First-principles data

[LAK on r2SCAN geometries] a-InGaZnO4 obtained at a quenching rate of 3 K ps⁻¹, O atom (bonded to 3 Ga; 2.21 Å from the defect) at an O vacancy holding one H (charge -1; as H on metal; the missing O was bonded to 1 In, 1 Ga and 2 Zn; nearest metals Ga at 1.2 Å, Ga at 1.7 Å, Ga at 2.8 Å, Zn at 3.0 Å and In at 3.3 Å) (remark: such values missed their lab check; a learned potential made the glass; it may ionize in a larger cell; metals trap two of the electrons, and in HSE06 such forms are almost never as stable as charge +1): quadrupole coupling C_Q of ¹⁷O = 5.40 MHz